Calculated properties

- KO₂Rh in R3m, rhombohedral: revTPSS hole mass (harmonic mean over directions) 4.270 m_e
- CuScSe₂ in P4̄2₁m, tetragonal: GAM hole mass (harmonic mean over directions) 0.663 m_e, shear modulus (Hill average) 24.02 GPa, Young's modulus (Hill average) 62.56 GPa, elastic constant C11 82.44 GPa, elastic constant C12 38.82 GPa
- AgCaSSe₂Y in Cmcm, orthorhombic: GGA-PBEsol hole mass (harmonic mean over directions) 0.586 m_e, shear modulus (Hill average) 25.17 GPa, Young's modulus (Hill average) 65.97 GPa, Poisson's ratio (Hill average) 0.310, longitudinal speed of sound in a polycrystal 4.166 km/s
- RbIBr2 in R-3m: AM05 hole mass (harmonic mean over directions) 1.225 m_e, shear modulus (Hill average) 4.08 GPa, Young's modulus (Hill average) 10.93 GPa, elastic constant C11 20.81 GPa, elastic constant C12 11.12 GPa
- BaCd₂S₃ in Immm, orthorhombic: GGA-PBEsol hole mass (harmonic mean over directions) 0.544 m_e
- AgH₆NaPt in P312, trigonal: r2SCAN+rVV10 hole mass (harmonic mean over directions) 0.585 m_e
- Cd₂ClI₂MgP in Pm, monoclinic: GGA-PBEsol (remark: doubtful) hole mass (harmonic mean over directions) 0.416 m_e
- H₆K₂Sn in P3̄m1, trigonal: DFT-LDA hole mass (harmonic mean over directions) 0.591 m_e, shear modulus (Hill average) 16.95 GPa, Young's modulus (Hill average) 41.71 GPa, elastic constant C11 52.74 GPa, elastic constant C12 15.56 GPa
- Si₅Sn in I4̄m2, tetragonal: TASK hole mass (harmonic mean over directions) 0.183 m_e
- Cs3AsS3 in R3m: r²SCAN (remark: doubtful) hole mass (harmonic mean over directions) 2.342 m_e
- BeN₄Sn₂Zn in I4̄, tetragonal: optPBE-vdW hole mass (harmonic mean over directions) 0.208 m_e
- AsB₂BaBiO₇ in R3, rhombohedral: GGA-PBEsol hole mass (harmonic mean over directions) 1.609 m_e, shear modulus (Hill average) 25.26 GPa, Young's modulus (Hill average) 68.79 GPa, highest zone-centre vibration of the computed cell 1084 cm⁻¹, Poisson's ratio (Hill average) 0.362, longitudinal speed of sound in a polycrystal 4.513 km/s
- BiO₄Rb₂Sb in C2, monoclinic: r2SCAN+D3(BJ)-ATM hole mass (harmonic mean over directions) 2.238 m_e
- BeCdTe₄Zn₂ in Pm, monoclinic: r²SCAN hole mass (harmonic mean over directions) 0.282 m_e
- F₂HfN₂O₆ in P3̄m1, trigonal: rVV10 (remark: doubtful) hole mass (harmonic mean over directions) 2.786 m_e
- Br₄Cl₂CsNaTe in C2, monoclinic: rSCAN (remark: doubtful) hole mass (harmonic mean over directions) 5.357 m_e